Simulation summary

Sb3SeS (Cmcm) by r2SCAN+D3(BJ) => density 5.909 g/cm³, mean distance to the nearest neighbour 2.744 Å, lattice constant a 5.378 Å, lattice constant b 18.40 Å, lattice constant c 5.411 Å, mean distance from the Sb site to its first shell of neighbours 3.277 Å
C10H8N2S2 (P21/c), at a pressure of 3 GPa by r2SCAN+D3(BJ) => calculated band gap 2.61 eV
C6H9N5Pd (P-1) by DD-r2SCANH => calculated smallest direct gap 6.589 eV
Cs2BaCd2Se4 (C2/m) by TASK => mean electron mass 0.39 electron masses
IrCuAl2 (Cmme), uniaxially strained by -0.8% along [010] by PET-OMat-S (machine-learned potential) => volume 13.6 Å³ per atom
C22H18N4O6S2 (P21/c) by LDA => calculated band gap 1.47 eV
Pb2GeMgTe4 (Cmmm) by PET-OMat-S (machine-learned potential) (remark: without LO-TO splitting) => top optical phonon 151 cm⁻¹
Co3Fe3Cu2 (Cmmm) by PBEsol => energy of formation 0.09 eV per atom
NpCuPO (P4/nmm), uniaxially strained by +2.4% along [001] by PBEsol => mean transverse strain -0.694 %
InAlAs2 (P3m1), (11-20) biaxial strain, ε = -1% by PET-OMAD-S (machine-learned potential) => energy relative to the unstrained cell 1.740 meV/atom, mean in-plane stress, positive in tension -1.104 GPa
YCo2In (Pmma) by PBEsol => energy of formation -0.28 eV per atom
Tl2TeS4 (C2/m) by PBEsol+D3(BJ) => mean electron mass 0.30 electron masses